Compound  Case  Theory  Remark  Result
In2O3 in the amorphous phase  In atom (bonded to 5 O at 2.07 to 2.19 Å), quenched structure 2, no defects  HSE06 on r²SCAN geometries  such values missed their lab check, which had only other elements; a learned potential made the glass  ¹¹⁵In quadrupolar coupling constant C_Q 183 MHz
amorphous phase of In-Ga-Zn-O with 3:1:1 cation stoichiometry  In atom (bonded to 5 O; 3.61 Å from the defect) at an O vacancy holding one H (charge +1; as H on metal; the missing O was bonded to 1 In and 3 Zn; nearest metals Zn at 2.0 Å, Zn at 2.1 Å, Zn at 2.4 Å, In at 2.5 Å and In at 3.0 Å)  HSE06 on r²SCAN geometries  such values missed their lab check, which had only other elements; a learned potential made the glass  ¹¹⁵In quadrupolar coupling constant C_Q 253 MHz
low-density a-InGaZnO4 (ρ = 4.75 g/cm³)  In atom (bonded to 3 O and 1 H; to 4 O without the defect; 1.77 Å from the defect) at an O vacancy holding one H (charge +1; as H on metal; the missing O was bonded to 1 In, 1 Ga and 1 Zn; nearest metals In at 2.0 Å, Zn at 2.0 Å, Ga at 3.4 Å, In at 3.6 Å and Zn at 4.1 Å)  r²SCAN  such values missed their lab check, which had only other elements; a learned potential made the glass  ¹¹⁵In quadrupolar coupling constant C_Q 373 MHz; electric field gradient asymmetry parameter 0.49
amorphous phase of In-Ga-Zn-O with 3:2:1 cation stoichiometry  In atom (with a share of the trapped electrons; neighbours O at 2.13, 2.23, 2.26 and 2.34 Å; nearest metal In at 2.85 Å; 2.78 Å from the defect) at interstitial H (charge -1; as a hydroxyl; nearest metals Zn at 2.6 Å, Ga at 2.6 Å, In at 2.8 Å, Ga at 2.9 Å and Zn at 3.3 Å)  HSE06 on r²SCAN geometries  such values missed their lab check, which had only other elements; a learned potential made the glass; metals trap two of the electrons, and in HSE06 such forms are almost never as stable as charge +1; includes a lasting rearrangement of the glass  ¹¹⁵In quadrupolar coupling constant C_Q -284 MHz; electric field gradient asymmetry parameter 0.07